a free-standing (001) film of 4 cation layers cut from polar orthorhombic (Pca21) ZrO2, polar axis c, with 2 × (O replaced by 2 F) on each face per 27 Å² cell, faces named by its polarization as cut by HSE06 on r2SCAN+rVV10 geometries (remark: not checked against measurements; the film left that phase as it relaxed, and what it became depends on the search; rough, as the bare film leaves this phase) => total-energy change per oxygen atom of the bare film replaced by 2 F, with uptake of HF and release of H₂O (exothermic if negative) -2.350 eV
isolated slab with 2 metal-atom layers built from bulk P42/nmc HfO₂ in the (110) orientation, Miller indices referred to a 3.6 × 3.6 × 5.2 Å cell, 2 H₂O adsorbed per 26 Å² surface cell on each side by PBEsol on r2SCAN+rVV10 geometries (remark: the same calculation in r2SCAN+rVV10 missed its lab check; the bare film was held to its symmetry) => binding energy per adsorbed H₂O relative to the pristine film (negative for favorable binding) -2.494 eV